{"compound": "orthorhombic TaW2", "space_group": "Fmmm", "system": "Nb at the W position (Nb_W), -1.2% biaxial strain in the (001) plane (cubic {110}), 12.5% Nb substitution", "method": "r²SCAN", "DOS near EF (about ±0.4 eV) [states/eV per atom]": 0.575}
{"compound": "MoReS4", "space_group": "Pm", "system": "sheet, 3 layers", "method": "PBE+D3(BJ)", "calculated band gap Eg [eV]": 0.00}
{"compound": "orthorhombic TiTaSi4", "space_group": "Amm2", "system": "neutral Ti-site vacancy (V_Ti), supercell size: 30 atoms", "method": "GGA-PBEsol", "DOS near EF (about ±0.4 eV) [states/eV per atom]": 0.336}
{"compound": "tetragonal Hg2ZnCdTe4", "space_group": "I-42m", "method": "PET-OMat-S (machine-learned potential)", "isotropic aggregate VS [km s⁻¹]": 1.529, "elastic Debye temperature θD [K]": 155.9}